Simulation summary

| Formula | Symmetry | Case | Theory | Remark | Result |
|---|---|---|---|---|---|
| MgY8S4 | I4/m | (101) surface, 11.0 Å film | PBEsol | - | vacuum work function 3.06 eV |
| Ni6AuAg3In2 | P3m1 | - | PBEsol | - | density of states within about 0.4 eV of the Fermi energy 1.039 states/eV per atom |
| tetragonal CGe<sub>3</sub>Si<sub>4</sub> | I-42m | (100) facet, 10.5 Å thick | HSE06 | - | conduction band minimum below the vacuum level 4.53 eV |
| BaCaSn | - | (001) film, about 10 Å thick | HSE06 | - | conduction band minimum below the vacuum level 1.92 eV |
| tetragonal Cr<sub>2</sub>Rh<sub>3</sub>Zn | P4/mmm | (101) facet, 5.7 Å thick | HSE12s | doubtful: it includes the strain energy of another functional's geometry | surface energy σ 1.85 J/m2 |
| Li4Si2Se5S | Cm | - | PET-OMAD-S (machine-learned potential) | - | polycrystalline shear wave velocity 1.962 km s⁻¹; elastic Debye temperature θ<sub>D</sub> 233.8 K |
| tetragonal As<sub>2</sub>Rh<sub>2</sub>Y | P4/nmm | - | PBEsol | - | lowest zone-centre optic mode frequency (negative when imaginary) 64.88 cm-1 |
| monoclinic Al<sub>2</sub>Co<sub>2</sub>Ni<sub>2</sub>TaTi | Cm | - | PBEsol | - | calculated E<sub>g</sub> 0.00 eV |
| Hf<sub>2</sub>SSe<sub>5</sub>Ta | - | neutral sulfur-on-selenium antisite (site 2 of 5) in a sheet, 27 atoms per supercell | PBEsol | - | vacuum work function 4.94 eV |
| monoclinic Cu<sub>2</sub>F<sub>6</sub>La | C2/m | (110) facet, 11.1 Å thick | HISS | - | magnetic moment per atom 0.11 μB/atom |
| Cu3TeS3F | R3m | neutral Cu-on-S antisite, 32-atom cell, from the pure elements | HSE06 | doubtful: it includes the strain energy of another functional's geometry | formation enthalpy 2.19 eV |
| ZrTi5NbBi | Amm2 | - | PBEsol | - | calculated E<sub>g</sub> 0.00 eV |